Crystal	Symmetry	Functional	Remark	ΔE_mix vs. P21/m BaPAs and P21/m CaPAs [meV/atom]
BaCa₃P₄As₄	Cm	hybrid DFT (HSE06)	doubtful: it includes the strain energy of another functional's geometry	28.01